ZrCr3N4 [Cmmm], at 3 GPa
functional: r2SCAN meta-GGA
density of states within about 0.2 eV of the Fermi level: 0.187 states/eV per atom
spin polarisation near the Fermi level: -9.96 %
largest spin moment on one atom: 2.831 μB